Simulation summary

Zr2FeN (P63/mmc)
functional: r2SCAN
remark: doubtful
ΔH_f: -0.80 eV atom⁻¹

Al2B4N3As3 (Amm2)
functional: PET-OMAD-S (machine-learned potential)
remark: doubtful: it includes the strain energy of another functional's geometry
ΔH_f: -0.12 eV atom⁻¹